Computed values

Formula & Case & Method & Remark & Calculated widest gap near the Fermi level [eV] & Calculated gap between filled and empty levels [eV] \\
\hline
rhombohedral CaUO$_{4}$ & neutral Ca vacancy (V$_\text{Ca}$), 24-atom simulation cell & PBEsol+SOC & doubtful: the moment doesn't fit the electron count, so bands are partly filled on this k-mesh & 1.735 & 0.000 \\